Simulation summary

HfCrSi in Pnma was studied in r2SCAN, where its distance to the convex hull equals 11 meV/atom.

Within HSE06, the cesium silver lanthanum fluoride Cs3Ag2LaF9 in P-3m1 is found to have a magnitude of the largest Ag magnetic moment within atomic spheres of 0.34 μB and a magnitude of the largest F magnetic moment within atomic spheres of 0.18 μB.

Within r²SCAN + spin-orbit coupling, the lanthanum cobalt iridium phosphide La2CoIr3P4 in P-4m2 is found to have a Co orbital magnetic moment (spin quantization axis along c) of 0.047 μB and a μ_orb of Co (spins ∥ [110]) of 0.048 μB.

Within r²SCAN+U, the yttrium molybdenum oxide Y3MoO7 in C222_1 is found to have a distance to the convex hull of 4 meV/atom.

chalcopyrite AgGaSe2 in I-42d (using the r²SCAN-relaxed structure) was studied in G0W0@PBE, where its calculated direct band gap equals 1.36 eV. Measurements on AgGaSe2 (I-42d) find a band gap of 1.8 eV.

Within r2SCAN, BaPd(SeO3)2 in C2/c is found to have a u_rms(Ba) along a at 298 K of 0.125 Å, a square root of the b-axis mean-square displacement of Ba at 298 K of 0.122 Å, a Ba c-axis RMS displacement at 298 K of 0.101 Å, a u_rms(Pd) along a at 298 K of 0.129 Å, a square root of the b-axis mean-square displacement of Pd at 298 K of 0.090 Å and a Pd c-axis RMS displacement at 298 K of 0.102 Å.

Within r²SCAN+rVV10 with HSE06 band edges, C2/c Bi2Se3O10(100) on Pnma SrCaGe(001) (remark: this method missed its lab check) is found to have a conduction-band edge of Bi2Se3O10 above that of SrCaGe of 0.13 eV.

Within r2SCAN, the Ba-Zn compound Ba3Zn in P4/mmm is found to have a crystal binding energy relative to isolated atoms of 2.00 eV/atom, an electronic density of states at the Fermi level N(EF) of 0.81 per eV per atom, an unenhanced Sommerfeld coefficient γ of 7.64 mJ/(mol K²) and a density ρ of 4.01 g/cm^3.

Within HSE06 + spin-orbit coupling, the lanthanum sulfide LaS2 in Pnma is found to have an intrinsic Seebeck coefficient at 600 K of -351 μV/K.

Within r²SCAN + spin-orbit coupling, AcSnRuO6 in P-31c is found to have a magnetocrystalline anisotropy K of 0.21 MJ/m³ and a magnetic anisotropy energy (MAE) of 0.17 meV per magnetic atom.

Within r²SCAN+rVV10, a zinc(0001) coating on zirconium silicate (101) (remark: this method failed a lab check: a work of adhesion's change between two substrates) is found to have an equilibrium contact angle of 44 °.

Within r²SCAN with HSE06 band edges, Si on V's site in V2O5 in Cc (site 4a at 0 0.13 0, in the growth that favours it most) is found to have a formation energy (EF = Eg/2) of 1.69 eV.

Within r²SCAN with HSE06 band edges, antisite vanadium on the aluminum sublattice in aluminum vanadium oxide AlV3O9 in C2/c (Δμ at the growth limit of lowest defect ΔHf) (remark: further charges may be stable) is found to have a formation energy at the VBM for charge state +2 of -4.19 eV, a formation energy at the VBM for charge state +1 of -2.47 eV and a formation energy at the VBM for charge state 0 of 0.11 eV.

Within HSE06, nitrogen at the selenium position in Ag3SbSe2S2 in C2 is found to have a transition level ε(0/-1) measured from the VBM of 0.45 eV and a transition level ε(0/-1) measured down from the CBM of 0.63 eV.

Ca5Sn2As in I4/mcm was studied in r2SCAN, where its 4p orbital population per As atom (occupied states) equals 4.9 and its normalized first moment of the occupied As 4p projected density of states about the VBM equals -2.10 eV.

Co3N in P6322 was studied in r2SCAN, where its root-mean-square displacement of Co along one axis at 298 K equals 0.069 Å and its root-mean-square displacement of N along one axis at 298 K equals 0.068 Å.

Within r²SCAN + spin-orbit coupling, TaCoNi4 in P6/mmm is found to have a Co orbital magnetic moment (spin quantization axis along c) of 0.028 μB and a μ_orb of Ta (spins ∥ a) of -0.007 μB.

the cesium samarium neptunium sulfide Cs3Sm3NpS8 in R-3m was studied in r²SCAN+rVV10, where its size of the spin moment μS per neptunium atom with spin-orbit interaction, neglecting 4f moments equals 2.78 μB.

Within r²SCAN+rVV10, rhombohedral arsenic(0001)/hexagonal zinc sulfide (0001)A [4H polytype] is found to have a shortest interatomic distance across the interface of 2.67 Å and an interfacial dipole energy of -0.48 eV.

Within r²SCAN + spin-orbit coupling, the Mn-Co-Ni compound MnCo2Ni8 in C2/m is found to have a Mn orbital moment for magnetization along the b axis of 0.017 μB, a m_orb(Mn) for M ∥ [1 0 0.28] of 0.016 μB and a m_orb(Co) for M ∥ [1 0 0.28] of 0.084 μB.

Within r2SCAN, the titanium iridium silicide TiIrSi in Pnma is found to have an Ir quadrupolar coupling magnitude of 158 MHz and a highest ν_NQR(Ir) of 82.1 MHz.

Electrons in CaBi2O5 in Cmcm was studied in HSE06 + spin-orbit coupling, where its Seebeck coefficient at 600 K and a carrier concentration of 1e+18 cm⁻³ equals -3 μV/K, its Seebeck coefficient at 600 K and a carrier concentration of 1e+19 cm⁻³ equals -3 μV/K and its Seebeck coefficient at 600 K and a carrier concentration of 1e+20 cm⁻³ equals -3 μV/K.

SrAgSeF in P4/nmm was studied in HSE06 + spin-orbit coupling, where its intrinsic carrier concentration ni at T = 900 K equals 2.6e+14 cm⁻³.

Holes in Ge3As2Te6 in R3m was studied in r²SCAN + spin-orbit coupling (remark: The undoped crystal's own electrons and holes change the coefficient by 10 μV/K or more up to 10²⁰ per cm³ at 300 K, up to 10²⁰ at 600 K and up to 10²⁰ at 900 K, and the second set's often at heavier doping and lower temperature too. Those values hang on the overlap, and on giving electrons and holes the same relaxation time. r2SCAN can close a real gap. HSE06 gives these bands no gap), where its Seebeck coefficient at 900 K and a carrier concentration of 1e+21 cm⁻³ equals 51 μV/K.